RbBiCl3F (space group Cm) was studied in GGA-PBEsol (remark: doubtful), where its orientationally averaged effective hole mass (harmonic average) equals 1.885 mₑ.

Ba2LaTaO6 (space group R-3) was studied in GGA-PBEsol, where its softest optical mode frequency at q = 0 (negative if unstable) equals 31.53 1/cm, its orientationally averaged electronic relative permittivity εr,∞ equals 4.734, its static refractive index n(0) averaged over directions equals 2.176 and its birefringence Δn (ne − no) equals -0.032.